| formula | system | theory | remark | reaction energy (to the separated products) [eV] | reaction energy (to the adsorbed products, before desorption) [eV] | desorption energy of the gaseous product [eV] |
|---|---|---|---|---|---|---|
| clean Ge(001)-(2×1) apart from the reaction site | reaction Cl* + H* → HCl(g) (recombinative desorption) at facing atoms of two dimer rows (Ge-Cl and Sn-H), 2.56 nm² cell | rev-vdW-DF2//r2SCAN+rVV10 | not checked against measurements | 0.97 | 0.66 | 0.31 |